Calculated properties

Crystal & System & Theory & Remark & Result \\
\hline
amorphous WO3 & reaction W-O + NH3 → W-NH2 + H-O of one molecule with one W-O bond, at one 1.69 Å bond picked as typical, with the attacked W bonded to 6 O, and the leaving O to 1 W & r²SCAN+rVV10 & barely checked against measurements; a learned potential made the glass; other bonds change too; its cells are open ones, with large voids; probably about 0.2 eV too low, to judge by coupled cluster on molecules; the search is unsure in glasses with a metal; includes the molecule's move from another atom, where it may react more easily; the attacked bond doesn't fully break & activation barrier (from the molecule's lowest state beside the bond) 2.22 eV \\
silylated a-SiO2 (OSiMe3: 2.1 nm⁻², OH: 2.1 nm⁻²) & etch step (*O)3Si(OSi(CH3)3) + H2O(g) → (*O)3Si(OH) + Si(CH3)3(OH)(g) (H2O replacing OSi(CH3)3), Si center with Si-O distances of 1.59, 1.61, 1.65 and 1.65 Å before reaction, 1.59 Å bond cleaved, 1.45 nm² simulation cell & RPBE//r²SCAN+rVV10 & r2SCAN+rVV10 missed its lab check on barriers; one patch of a glass that a learned potential made; one site of one small amorphous model & activation barrier (from the adsorbed state) 1.18 eV; transition-state energy (relative to the separated reactants) 1.33 eV; reverse barrier (from the adsorbed products) 1.39 eV; overall barrier (largest rise from any state to a later one, desorption included) 1.33 eV \\
non-crystalline Si3N4 with surface concentrations [NH2] = 4.3 nm⁻² and [NH] = 4.3 nm⁻² & etch step (*N)3Si(OH) + H2O(g) → (*N)2Si(OH)2 + *NH (H2O breaking the Si-N back bond), fourfold-coordinated Si, initially 1.65 Å from O and 1.73/1.78/1.79 Å from its N neighbors, 1.79 Å bond dissociates, 1.16 nm² simulation cell & RPBE//r²SCAN+rVV10 & r2SCAN+rVV10 missed its lab check on barriers; its edge-sharing tetrahedra may be unusually reactive; one patch of a glass that a learned potential made; one site of one small amorphous model; the surface is metastable, as it has a lower form & activation barrier (from the adsorbed state) 1.14 eV; transition-state energy (relative to the separated reactants) 0.82 eV; reverse barrier 1.95 eV \\
slab of Si(111) whose top-layer atoms are each capped with one H & etch step (*Si)3Si(CH3) + H2O(g) → (*Si)2Si(CH3)(OH) + *SiH (H2O breaking the Si-Si back bond), 1.15 nm² supercell & HSE06-D3(BJ)//r²SCAN+rVV10 with a CCSD(T) cluster correction & r2SCAN+rVV10 missed its lab check on barriers & activation barrier (from the adsorbed state) 2.31 eV; transition-state energy (relative to the separated reactants) 2.21 eV; reverse barrier 1.89 eV \\
silicon (001)-2x1 passivated with hydrogen except at the sites involved & reaction Ga(CH3)2* + H* → GaCH3* + CH4(g) (elimination from an adsorbed fragment; the group's CH3 leaves with the other site's H) at the two atoms of one dimer (Ge-Ga(CH3)2 and Ge-H), 2.36 nm² surface cell & rev-vdW-DF2//r²SCAN+rVV10 & not checked against measurements & activation barrier 1.63 eV; reverse barrier (from the adsorbed products) 1.26 eV \\
GaAs(110), with one OH on each top Ga and one H on each top As & reaction O-H* + SiH3(NiPr2) → O-SiH3* + HNiPr2 (first ligand exchange), 1.35 nm² cell & r²SCAN+rVV10 & this method missed its lab check on barriers & activation barrier (from the adsorbed state) 0.70 eV; transition-state energy (relative to the separated reactants) 0.04 eV; reverse barrier (from the adsorbed products) 1.34 eV; overall barrier (largest rise from any state to a later one, desorption included) 0.70 eV \\
otherwise adsorbate-free InAs(110) surface & reaction H* + H* → H2(g) (recombinative desorption) at two top atoms that face each other across a trough (In-H and As-H), surface cell area 1.57 nm² & HSE06-D3(BJ)//r²SCAN+rVV10 & r2SCAN+rVV10 missed its lab check on barriers & activation barrier 0.70 eV; reverse barrier (from the adsorbed products) 1.17 eV \\
amorphous Ta2O5 with 4.7 OH per nm² & reaction O-H* + AlCl3 → O-AlCl2* + HCl (first ligand exchange), 1.27 nm² cell & rev-vdW-DF2//r²SCAN+rVV10 & r2SCAN+rVV10 missed its lab check on barriers; a higher saddle may lie on the way; one patch of a glass that a learned potential made; other bonds change too & activation barrier (from the adsorbed state) 1.18 eV \\
Ge(111), with one H on each top Ge atom & etch step (*Ge)2GeI2 + I2(g) → (*Ge)GeI3 + *GeI (I2 breaking the Ge-Ge back bond; once the site has reacted with 1 HI), 1.25 nm² cell & r²SCAN+rVV10 & this method missed its lab check on barriers; a lower path may exist; other bonds change too & activation barrier (from the adsorbed state) 1.45 eV; transition-state energy (relative to the separated reactants) 0.82 eV; overall barrier (largest rise from any state to a later one) 1.45 eV \\
ZnO(10-10) (wurtzite, P6_3mc, bare surface) & ligand transfer O* + POCl3 → O-POCl2* + Cl*, which hands Cl to a top Zn atom (originally bonded to 3 O), surface unit cell of 1.34 nm² & HSE06-D3(BJ)//r²SCAN+rVV10 & not checked against measurements & activation barrier (from the adsorbed state) 0.20 eV; transition-state energy (relative to the separated reactants) -0.94 eV; reverse barrier 2.73 eV \\
β-ZrF4(100) carrying one extra ZrF4 formula unit & ligand transfer F* + BCl3 → Cl* + BFCl2, which hands Cl to the added Zr atom (originally bonded to 6 F), surface unit cell of 1.54 nm² & HSE06-D3(BJ)//r²SCAN+rVV10 & r2SCAN+rVV10 missed its lab check on barriers & activation barrier (from the adsorbed state) 0.07 eV; transition-state energy (relative to the separated reactants) -0.28 eV; reverse barrier (from the adsorbed state) 0.35 eV \\
fluorinated α-Al2O3(0001) with 15.3 F/nm² & ligand transfer F* + SiCl(CH3)3 → Cl* + SiF(CH3)3, which hands Cl to a top Al atom (originally bonded to 3 O and 3 F), surface unit cell of 1.37 nm² & RPBE//r²SCAN+rVV10 & r2SCAN+rVV10 missed its lab check on barriers; a lower path may exist; a surface atom is also pulled from its site & activation barrier (from the adsorbed state) 2.59 eV; transition-state energy (relative to the separated reactants) 2.76 eV; reverse barrier (from an intermediate) 2.59 eV; overall barrier (largest rise from any state to a later one, desorption included) 2.76 eV \\
clean (11-20) surface of 4H-SiC & etch step XeF2(g) → F (on 1 Si) + XeF (on 1 C) (XeF2 breaking its Xe-F bond), surface unit cell of 1.07 nm² & r²SCAN+rVV10 & not checked against measurements; no saddle was found & activation barrier (from the start of the path) 0.00 eV \\
hydroxylated m-HfO2(-111) surface with 2.3 nm⁻² terminal and 2.3 nm⁻² bridging OH & reaction O-AlEt2* + H2O → O-AlEt(OH)* + C2H6 (co-reactant's ligand exchange; following O-H* + AlEt3 → O-AlEt2* + C2H6; the grafted Al is bonded to one O and one OH of the surface), 1.31 nm² surface cell & HSE06-D3(BJ)//r²SCAN+rVV10 & r2SCAN+rVV10 missed its lab check on barriers; a higher saddle may lie on the way; the barrier may be largely the molecule's release from another site & activation barrier (from the adsorbed state) 1.10 eV; transition-state energy (relative to the separated reactants) -0.24 eV; reverse barrier (from the adsorbed products) 2.25 eV \\
bixbyite-structure In2O3(111) fluorinated to 3.4 F per nm² & ligand transfer F* + Al(CH3)3 → CH3* + AlF(CH3)2, which hands CH3 to a top In atom (originally bonded to 3 O and 3 F; already with 2 CH3 in place of as many F; already 2.7 Å from its original site), surface unit cell of 1.78 nm² & ωB97M-V//r²SCAN+rVV10 & r2SCAN+rVV10 missed its lab check on barriers; a higher saddle may lie on the way; the reagent may bind far more strongly at the surface's O & activation barrier (from the adsorbed state) 0.87 eV \\
otherwise H-terminated GaN(0001) under +3.0% in-plane strain & reaction NH3(g) + CH3* → NH2* + CH4(g) (exchange with a surface group; the molecule's H atom bonds to the surface group's C atom, and the rest of the molecule stays on the surface) at a surface Ga atom, θ_H = 0.75 ML, neighbouring Ga site occupied by H, cell area 1.11 nm² & HSE06-D3(BJ)//r²SCAN+rVV10 & not checked against measurements & activation barrier (from the adsorbed state) 1.57 eV; transition-state energy (relative to the separated reactants) -0.33 eV; reverse barrier (from the adsorbed products) 0.29 eV \\